With r2SCAN, we obtain for Sb-121 Moessbauer spectrometry of LiGeSbSe<sub>3</sub> in P3m1, #156 a Sb Mössbauer shift δ (w.r.t. InSb) of -8.02 mm/s, a signed quadrupole coupling constant (QCC) of Sb of -0.77 mm/s, a principal component of the electric field gradient at the antimony site of 1.75 ×10²¹ V/m² and an antimony electric field gradient (EFG) asymmetry parameter of 0.00. Calculations on Sb-121 Moessbauer spectrometry of Sr<sub>4</sub>BiSbN in Cmcm, #63 with r2SCAN+rVV10 yield a Sb Mössbauer shift δ (w.r.t. InSb) of 1.19 mm/s, a signed quadrupole coupling constant (QCC) of Sb of 0.78 mm/s, a principal component of the electric field gradient at the antimony site of -1.78 ×10²¹ V/m² and an antimony electric field gradient (EFG) asymmetry parameter of 0.00.